Computed values

According to r2SCAN meta-GGA, Mn3FeTa2N6 (P2_1) has a magnetization M of 0.00 μB/atom. At the r²SCAN+rVV10 level, ThOTe (P4/nmm) shows a weighted surface energy of the Wulff shape of 0.58 J m-2, a largest {hkl} Wulff area fraction of 62 %, an equilibrium morphology flatness of 3.52, an equilibrium crystal shape (ECS) elongation of 1, an equilibrium morphology sphericity of 0.72 and an energy of formation of a 5 nm nanocrystal of -2.803 eV/atom. At the r2SCAN meta-GGA level, ordered Mg0.75Cd0.25S (P-43m) shows a mass per unit volume of 2.79 g cm⁻³, an E_hull (compound itself excluded from the hull) of 24 meV per atom and a cohesive energy of 3.69 eV/atom. At the r2SCAN meta-GGA level, MnAu3Sn4 (P-3m1) shows a magnetization M of 0.48 μB/atom. According to HSE06 hybrid DFT, Sc2Ga4O9 (P-3c1) has a calculated E_gap of 4.54 eV. At the r2SCAN meta-GGA level, Hf5Ge4 (P4_12_12) shows a shear modulus G of 78 GPa and a Young's modulus E of 198 GPa. At the r2SCAN meta-GGA level, La2ScTiGe2 (Immm) shows a largest atomic magnetic moment of 1.17 Bohr magnetons, a saturation magnetic polarisation Js of 0.25 T, an abs((N_↑ − N_↓)/(N_↑ + N_↓)) at EF of 71 % and an energy of the lowest non-ferromagnetic order relative to the ferromagnetic state of 6 meV per magnetic atom. According to DD-r²SCANH with spin-orbit coupling, BaHSi2B2O8F (Cm) has a difference between the lowest direct and fundamental band gaps (E_dir − Eg) in DD-r2SCANH of 0.00 eV. According to r2SCAN meta-GGA, RhB8 (P-3m1) has a mass per unit volume of 4.64 g cm⁻³, an E_hull (compound itself excluded from the hull) of 224 meV per atom, a cohesive energy of 5.98 eV/atom and a N(EF) of 0.19 per eV per atom. At the r²SCANh level, Ta7V7MoPoO40 (Cm) shows a magnetization M of 0.00 μB/atom. At the r2SCAN meta-GGA level, Li4CdIn2GeTe2S6 (P2) shows a calculated minimum direct band gap of 1.57 eV. At the r2SCAN meta-GGA level, the Hf3Pd4As4 (100) surface (Pm) (remark: on the first side of (100), S next to Hf, H to As) shows a DFT-r2SCAN reaction barrier for H2S dissociation from the adsorbed molecular precursor of 0.11 eV, an EFS(H2S dissociation, adjacent fragments, r²SCAN) of -1.49 eV and a TS energy for H2S bond scission calculated with the r2SCAN meta-GGA of -1.05 eV. At the r²SCAN+U level, Y3MoO7 (C222_1) shows a mass per unit volume of 5.48 g cm⁻³ and an E_hull (compound itself excluded from the hull) of 4 meV per atom. At the r²SCAN+rVV10 level, Zn8B12O25 (Cm) shows a shear modulus G of 85 GPa and a Young's modulus E of 215 GPa. At the r2SCAN meta-GGA level, Li3N (P6_3/m) shows a bulk modulus of 49 GPa. According to r2SCAN meta-GGA, the MgSc2O4 (100) surface (Fd-3m) has a r²SCAN adsorption energy E_ads of molecularly adsorbed H2 of -0.12 eV. At the r²SCAN+rVV10 level, the (101) surface of PbCdBr4 (P2/c) shows an E_surf of 0.27 J m-2. At the r2SCAN meta-GGA level, the Hf2Ta4Rh5Ir2Sb7 (010) surface (P1) shows an E_surf of 1.63 J m-2. At the r²SCAN+D4 level, KLa3NiPtTe3 (P-3m1) shows a magnetization M of 0.00 μB/atom. At the r²SCAN+rVV10 level, Ca2La12PtTe13 (R-3) shows an E_f of -1.80 eV/atom. According to r2SCAN meta-GGA, Y8Ru3Pt21 (Fm-3m) (remark: the magnetic order is undecided) has a magnetization M of 0.04 μB/atom. According to r²SCAN+rVV10, Pb2MgSe3 (P21/m) has a shear modulus G of 30 GPa and a Young's modulus E of 76 GPa. At the r2SCAN meta-GGA level, Na5Li(O2)(SO4)2 (I4mm) shows a magnetization M of 0.00 μB/atom. At the r²SCAN+rVV10 level, cubic perovskite SrTaO3 (Pm-3m) shows a magnetization M of 0.00 μB/atom.